DFT results

Crystal & Space group & Case & Method & Remark & Result \\
\hline
orthorhombic C6H4KN3O3S & P212121 & - & r2SCAN+rVV10 & - & phonon cutoff frequency 3182 cm^-1; phonon band centre 890 cm^-1; Debye temperature from the mean phonon frequency 1708 K; largest phonon band gap 909 cm^-1; zero-point vibrational energy (ZPVE) 165.5 meV/atom; gravimetric heat capacity at constant volume (298 K) 0.893 kJ/(kg K) \\
Ca3LaP2N & Immm & holes & r2SCAN + spin-orbit coupling & The undoped crystal's own electrons and holes change the coefficient by 10 μV/K or more up to 10¹⁸ per cm³ at 900 K, and the second set's often at heavier doping and lower temperature too. Those values hang on the gap, and on giving electrons and holes the same relaxation time. r2SCAN usually makes a gap too narrow. HSE06 gives these bands a gap of 1.41 eV & thermoelectric power at 600 K and a carrier density of 1e+18 cm⁻³ 645 uV/K; thermoelectric power at 600 K and a carrier density of 1e+19 cm⁻³ 448 uV/K; thermoelectric power at 600 K and a carrier density of 1e+20 cm⁻³ 253 uV/K; thermoelectric power at 600 K and a carrier density of 1e+21 cm⁻³ 85 uV/K \\
Ca2ZnP2 & Cmc21 & holes & HSE06 + spin-orbit coupling & - & thermoelectric power at 300 K and a carrier density of 1e+18 cm⁻³ 468 uV/K; thermoelectric power at 300 K and a carrier density of 1e+19 cm⁻³ 278 uV/K; thermoelectric power at 300 K and a carrier density of 1e+20 cm⁻³ 128 uV/K; thermoelectric power at 300 K and a carrier density of 1e+21 cm⁻³ 45 uV/K \\
Y2MnCrO6 & P21/c & - & r2SCAN+U and HSE06 & - & vibrational frequency with the highest IR intensity 457 cm^-1; maximum IR mode intensity 1419 km/mol; total integrated IR intensity 8991 km/mol; highest polar LO phonon frequency 712 cm^-1 \\
Sb2Te3 & P-3m1 & holes & HSE06 + spin-orbit coupling & - & thermoelectric power at 900 K and a carrier density of 1e+18 cm⁻³ 9 uV/K; thermoelectric power at 900 K and a carrier density of 1e+19 cm⁻³ 154 uV/K; thermoelectric power at 900 K and a carrier density of 1e+20 cm⁻³ 229 uV/K; thermoelectric power at 900 K and a carrier density of 1e+21 cm⁻³ 112 uV/K \\
monoclinic BaVO2(PO4) & P21/c & - & r2SCAN & - & average on-site harmonic force constant for barium 90 N/m; average on-site harmonic force constant for vanadium 622 N/m; average on-site harmonic force constant for phosphorus 949 N/m; average on-site harmonic force constant for oxygen 307 N/m \\
monoclinic CaCuGe2O6 & C2/c & - & r2SCAN & has imaginary modes & softest phonon mode frequency (negative if unstable) -55 cm^-1; phonon cutoff frequency 866 cm^-1; highest LO phonon frequency at Γ 861 cm^-1 \\
CaMgGeO4 & Pnma & - & r2SCAN & - & square root of the per-axis mean-square displacement (MSD) of Ca at 0 K 0.046 Å; square root of the per-axis mean-square displacement (MSD) of Mg at 0 K 0.052 Å; square root of the per-axis mean-square displacement (MSD) of Ge at 0 K 0.036 Å; square root of the per-axis mean-square displacement (MSD) of O at 0 K 0.055 Å \\
hexagonal ordered InSe0.75S0.25 & P63mc & 600 K & r2SCAN+rVV10 & - & cutoff frequency for 50% of the phonon heat transport 43 cm^-1; cutoff frequency for 90% of the phonon heat transport 78 cm^-1 \\
orthorhombic Li2TaO3 & Immm & - & r2SCAN & - & average volume per atom 9.1 Å³ per atom \\
rhombohedral LaZnAsSe & R-3m & - & r2SCAN+rVV10 & - & phonon cutoff frequency 219 cm^-1; highest LO phonon frequency at Γ 219 cm^-1; phonon band centre 127 cm^-1; Debye temperature from the mean phonon frequency 245 K; largest phonon band gap 25 cm^-1; zero-point vibrational energy (ZPVE) 23.7 meV/atom \\
tetragonal LaMgSn2 & I-42m & - & r2SCAN & - & square root of the per-axis mean-square displacement (MSD) of La at 298 K 0.089 Å; square root of the per-axis mean-square displacement (MSD) of Mg at 298 K 0.141 Å; square root of the per-axis mean-square displacement (MSD) of Sn at 298 K 0.104 Å \\
orthorhombic Na2AuAs & Cmcm & conduction-band electrons & r2SCAN + spin-orbit coupling & The undoped crystal's own electrons and holes change the coefficient by 10 μV/K or more up to 10¹⁸ per cm³ at 600 K and up to 10¹⁹ at 900 K, and the second set's often at heavier doping and lower temperature too. Those values hang on the gap, and on giving electrons and holes the same relaxation time. r2SCAN usually makes a gap too narrow. HSE06 gives these bands a gap of 0.69 eV & thermoelectric power at 600 K and a carrier density of 1e+18 cm⁻³ -302 uV/K; thermoelectric power at 600 K and a carrier density of 1e+19 cm⁻³ -289 uV/K; thermoelectric power at 600 K and a carrier density of 1e+20 cm⁻³ -126 uV/K \\
orthorhombic Gd3MoO7 & P212121 & - & HSE06 & - & optical permittivity ε_opt 4.53; refractive index 2.13; birefringence Δn 0.047; below-bandgap Fresnel reflectance 0.130; high-frequency polarizability α∞ 19.1 Å³ per formula unit \\
Sr2SnIrO6 & P21/c & - & r2SCAN & - & Ir rms displacement from equilibrium along a, ⟨u_a²⟩^(1/2), at 298 K 0.052 Å; u_rms(Ir) along b at 298 K 0.051 Å; root-mean-square displacement of iridium along the c axis at 298 K 0.051 Å; O rms displacement from equilibrium along a, ⟨u_a²⟩^(1/2), at 298 K 0.085 Å; u_rms(O) along b at 298 K 0.091 Å; root-mean-square displacement of oxygen along the c axis at 298 K 0.088 Å \\
MgHg2CdSe4 & I-42m & - & r2SCAN + spin-orbit coupling & The undoped crystal's own electrons and holes change the coefficient by 10 μV/K or more up to 10¹⁸ per cm³ at 600 K and up to 10¹⁹ at 900 K, and the second set's often at heavier doping and lower temperature too. Those values, of which some even have their sign reversed, hang on the gap, and on giving electrons and holes the same relaxation time. r2SCAN usually makes a gap too narrow. HSE06 gives these bands a gap of 1.03 eV & S (undoped, τ ∝ 1/DOS, 600 K) -469 uV/K; S (undoped, τ ∝ 1/DOS, 900 K) -300 uV/K \\